Computed values

With transition-state theory on optB88-vdW//r²SCAN+rVV10 (no better than guessing on published processes), we obtain for the initial uptake of (ethylcyclopentadienyl)(pyrrolyl)ruthenium after the inhibitor acetylacetone (enol) (100 Pa; a layer with a one-molecule gap in each cell wherever it stays) on bare Ru(0001) versus amorphous SiO2 with 4.1 OH per nm² (precursor at 10 Pa) (remark: r2SCAN+rVV10 missed its lab check on sticking probabilities; first steps on ideal surfaces, not a film's selectivity; one patch of a glass that a learned potential made; the slab has a lower form; this approach missed its lab check on selectivity; uptake on Ru(0001) is rough; uptake on SiO2 is rough) a base-10 logarithm of the uptake rate on Ru(0001) relative to SiO₂ at 150 °C of 0.0.